DFT results

| Formula | Symmetry | Case | Theory | Remark | Result |
|---|---|---|---|---|---|
| gaseous Ga(allyl)3⁻ | - | doublet, anion of: tris(allyl)gallium | ωB97X-D3(BJ) | - | vibrational zero-point energy 5.666 eV |
| gaseous 4-FC6H4NH2 | - | name: 4-fluoroaniline | r²SCAN-D4//ωB97X-D3(BJ) | - | adiabatic ionization energy 7.44 eV |
| RuAl(100) slab with one Hf atom substituted at the Ru site 1.3 Å below its Al-terminated surface | - | - | r²SCAN+rVV10 on rescaled rev-vdW-DF2 geometries | the same calculation in rev-vdW-DF2 missed its lab check on pure metals | substitution energy E_sub (Hf on the Ru site, elemental solid reference states) 1.30 eV; ΔE_seg (this site minus the equivalent site at 4.3 Å depth) 1.19 eV |
| α-quartz silicon(IV) oxide | P3_221, #154 | complex formed by F on the O site and As on the Si site (F_O–As_Si), defect charge of 0 | r2SCAN | - | Bader charge of one O atom 1.5 Å from the defect center -1.39 e; Bader charge of one O atom 1.7 Å from the defect center -1.39 e; Bader charge of one O atom 1.8 Å from the defect center -1.38 e; Bader charge of one Si atom 2.9 Å from the defect center 3.24 e; Bader charge of one Si atom 3.1 Å from the defect center 3.23 e; Bader charge of one O atom 3.2 Å from the defect center -1.61 e |
| β-Si3N4(0001) with 6.0 NH2 and 6.0 NH per nm² | - | band of the scissor of NH2 bonded to two Si (one mode per cell) at the reacting site after the step N-MoCl4* + NH3 → N-MoCl3(NH2)* + HCl (earlier: MoCl5 binds at N-H and loses Cl as HCl; one surface proton had also moved), 1.5 nm² cell | rev-vdW-DF2 | such values missed their lab check in r2SCAN+rVV10; the product may have lower forms | ν̃_harm 1551 cm^-1 |
| oxygen replacing one tantalum atom 3.3 Å below the nitrogen-terminated (10-11) face of ε-phase TaN | - | relaxed O position: off-site | r²SCAN+rVV10 on rescaled rev-vdW-DF2 geometries | the same calculation in rev-vdW-DF2 missed its lab check on pure metals; metastable, as the impurity lies over 1 eV lower away from the site | O-for-Ta substitutional energy with μ(O) = E(H2O, gas) − E(H2, gas) and μ(Ta) = E(solid Ta) per atom 4.30 eV |
| polar dissociation of an isolated NbFCl3 molecule to NbFCl2⁺ and Cl⁻ by electron impact | - | - | PBE0-D3(BJ)//ωB97X-D3(BJ) | not checked against measurements | thermochemical onset at 0 K 8.74 eV |
| gas-phase electron-impact dissociative ionization e + GeF3Br → GeF2Br⁺ + F + 2e | - | - | ωB97M-V//ωB97X-D3(BJ) | not checked against measurements | thermochemical onset at 0 K 14.30 eV |
| Cl-terminated Ge(100)-(2×1) (one Cl per dimer atom) | - | etch step (*Ge)2(*GeCl)GeCl + H2O(g) → (*Ge)2GeCl(OH) + *GeHCl (H2O breaking the Ge-Ge dimer bond), periodic slab with a lateral area of 1.28 nm² | r²SCAN+rVV10 | - | ZPE correction to the activation energy from the adsorbed state -0.12 eV; ΔE_ZPE of the transition state vs. separated reactants -0.05 eV; ZPE(adsorbed reactant state) − ZPE(separated reactants) 0.07 eV; zero-point energy correction to the reaction energy relative to the separated reactants 0.00 eV |
| am-InGaZnO4 with a surface OH concentration of 6.9 per nm² | - | N atom (bonded to 2 C, and to Zn of the surface) of intact adsorbed pyridine, areal coverage of 0.86 per square nanometer | r²SCAN+rVV10 | one small patch, and a learned potential made the glass; the surface is metastable, as it has a lower form; a bond of the surface opens | d_N-C 1.34 Å; length of the N-Zn bond to the substrate 2.08 Å; z coordinate relative to the highest non-hydrogen atom of the slab without adsorbate 0.3 Å |
| BeO (beryllium monoxide) | P6_3mc, #186 | IDB* configuration of the (10-10) inversion domain boundary, ε_⊥ = +3% (tension positive), energies as enthalpies at the resulting constant normal stress, period 31 Å | TASK on r²SCAN geometries | not checked against measurements | calculated narrowing of the energy gap E_g 0.031 eV; valence-band offset relative to the perfect crystal (positive when the edge is higher) 0.026 eV; CBM shift relative to the perfect crystal -0.005 eV |
| gas-phase reaction Ru(PhEt)(C4H6) → Ru(PhEt) + butadiene | - | C4H6: butadiene, PhEt: ethylbenzene | r²SCAN-D4//PBE0-D3(BJ) | not checked against measurements | bond dissociation enthalpy (BDE) at 298 K 360.8 kJ mol⁻¹ |
| a single Ir adatom at an A step (with a square microfacet), with Ta in every second site of its edge, of Ir(111) | - | - | transition-state theory on RPBE with r²SCAN+rVV10's prefactor | the same calculation in r2SCAN+rVV10 missed its lab check on barriers; the added element's arrangement is assumed | hopping rate per path along the step edge, at its foot, at 25 °C 4.4e-10 s⁻¹; hopping rate per path along the step edge, at its foot, at 100 °C 1.1e-05 s⁻¹; hopping rate per path along the step edge, at its foot, at 250 °C 1.2 s⁻¹; hopping rate per path along the step edge, at its foot, at 400 °C 760 s⁻¹ |
| reaction in water with reactants H2SO4 and Si(OH)3(OSiH3) and products Si(OH)3(OS(O)2(OH)) and SiH3(OH) | - | non-ionized species at 1 mol·L⁻¹ in pure water, solvent not modeled explicitly | ωB97M-V/SMD//B3LYP-D4 | checked against only a few measurements | ΔG of reaction (25 °C) 19.1 kJ mol⁻¹; electronic energy of reaction 13.9 kJ mol⁻¹ |
| zinc-blende GaP | F-43m | interstitial P, charge 0, spin 1/2, about Cs symmetry, nucleus: Ga with 4 P at 2.24 to 2.40 Å, 2.24 Å from the atom with the most spin | PBEsol on HSE06 geometries | the isotropic part lacks core polarization | gallium-69 contact hyperfine constant -39.2 MHz; ⁶⁹Ga anisotropic hyperfine parameter b (A∥ = a + 2b) -2.38 MHz |
| vitreous AlN | - | reaction Al-N + NH3 → Al-NH2 + H-N of one molecule with one Al-N bond, at one 1.86 Å bond picked for a low product, with the attacked Al bonded to 4 N, and the leaving N to 4 Al at angles of 94°, 101° and 139° to the bond | r²SCAN on r²SCAN+rVV10 geometries | barely checked against measurements; a learned potential made the glass; other bonds change too; probably about 0.2 eV too low, to judge by coupled cluster on molecules; the search is unsure in glasses with a metal; the attacked bond doesn't fully break; includes a lasting rearrangement of the glass | transition-state energy relative to the gas-phase molecule and pristine glass 0.95 eV |
| a-HfO2 on a-SiO2 | - | O atom (bonded to 1 H at 0.98 Å and 2 Si at 1.77 to 1.78 Å; bonded to the added H; 5.8 Å into the amorphous SiO2 from the interface) at interstitial H (charge +1; 5.7 Å into the amorphous SiO2 from the interface) in a stack | HSE06 ΔSCF | atoms' shifts narrowly missed their lab check; one small model of the interface | O 1s chemical shift relative to the same atom in the absence of the defect 3.72 eV |
| bare W(110) surface | - | HfCl4 adsorbed on a full inhibitor layer of pentanenitrile (bound by BuCN → C5H8N* + ½ H2; 2.7 per nm²), at a gas pressure of 10 Pa, in a 1.48 nm² simulation cell | transition-state theory on r²SCAN+rVV10 | not checked against measurements; it binds more strongly between the inhibitors; rates may be too high at low temperature; with estimated vibrations | log10 θ_eq of the intact molecule at 250 °C, neglecting reactions -8.3 |
| bare Mo(110) surface | - | reaction AlEt3 → C6H14Al* + H* (by C-H scission; AlEt3 = triethylaluminium) at a full inhibitor layer of butanethiol (bound by BuSH → C4H9S* + ½ H2; 5.9 per nm²), less one molecule per cell,, at a gas pressure of 10 Pa, in a 1.54 nm² simulation cell | transition-state theory on rev-vdW-DF2//r²SCAN+rVV10 | not checked against measurements; an unconfirmed saddle; assumes that the H is carried off; the inhibitors move aside, over an unknown barrier; the top may be a constrained point on the way into the layer; with estimated vibrations | log10 of the site-normalised net rate (s⁻¹) at 150 °C, parallel reactions not considered -17.4; log10 of the site-normalised net rate (s⁻¹) at 250 °C, parallel reactions not considered -14.6; log10 of the site-normalised net rate (s⁻¹) at 350 °C, parallel reactions not considered -12.7 |
| amorphous HfO2 film surface with an areal OH density of 6.7/nm² | - | reaction MoOF4 → MoOF3* + F*, lateral cell area: 1.19 nm² | rev-vdW-DF2//r²SCAN+rVV10 | r2SCAN+rVV10 missed its lab check on barriers; a higher saddle may lie on the way; one patch of a glass that a learned potential made; other bonds change too | energy of the transition state with respect to the separated reactants -1.17 eV |
| AuTe2Cl | Cmcm | r2SCAN structure, axes a < c < b | r²SCAN + Boltzmann transport with a constant mean free path | this method missed its lab check; without dispersion, so weakly bound layers or chains may lie too far apart; its Fermi surface is small, so slight doping could change this greatly; a component's sign depends on the scattering that is assumed; so anisotropic that a polycrystal's value can lie far from the mean; numerically unsure, as it hardly conducts in one direction | ordinary Hall coefficient R_0 at 295 K in a weak field parallel to a (negative for electron-like carriers) -618 ×10⁻¹⁰ m³/C; ordinary R_H (B ∥ b, B → 0, 295 K) 49.9 ×10⁻¹⁰ m³/C; ordinary Hall resistivity per unit field ρ_H/B at 295 K for weak B along c (negative for electron-like conduction) -19.4 ×10⁻¹⁰ m³/C; 295 K ordinary Hall coeff. (low field, avg. over directions, − for electrons, + for holes) -196 ×10⁻¹⁰ m³/C |
| Ru | P63/mmc | Cu on Ru's site at the I2 stacking fault on (0001) | r2SCAN | - | net atomic charge of Cu from Bader analysis, site nearest the fault plane 0.07 e; distance between copper and its closest atom, for Cu on the site nearest the fault plane 2.674 Å; Q_Bader(Cu), far from the fault 0.07 e; Cu nearest-neighbour distance far from the fault plane 2.65 Å; defect relaxation volume away from the fault, in the bulk-like region -1.2 Å3 |
| In2O3:Sn (Ia-3, [Sn] = 4.8×10²⁰ cm⁻³, 1.56% of In sites) | - | r2SCAN cell dimensions of the dopant-free crystal, periodic neutral dopants on 6-coordinate sites with O ligands, local point group -3, spin-orbit effects excluded | TASK on r²SCAN geometries | not checked against measurements; another form is close in energy, and other methods may prefer it | number of delocalised electrons contributed per dopant 1 |
| gaseous BHI | - | name: hydridoiodoboron | binary-encounter-Bethe (BEB) theory on Hartree-Fock orbitals with an ωB97M-V threshold | not checked against measurements | total electron-impact ionization cross section at 70 eV 7.61 Å²; total electron-impact ionization cross section at 100 eV 6.97 Å²; total electron-impact ionization cross section at 200 eV 5.07 Å²; total electron-impact ionization cross section at 500 eV 2.78 Å²; total electron-impact ionization cross section at 1000 eV 1.64 Å² |